{"formula": "hydroxylated α-cristobalite SiO2(101) (single silanols, 4.9 OH/nm²)", "case": "C atom (in a molecule with no bond to the surface; bonded to 3 H and C) of intact adsorbed RuCpEt(CO)2, at a coverage of 0.61/nm²", "xc": "HSE06 ΔSCF on r2SCAN+rVV10 geometries", "remark": "not checked against measurements", "core-level C 1s binding-energy shift (relative to C bonded to 3 H and C in gaseous RuCpEt(CO)2) [eV]": 0.20}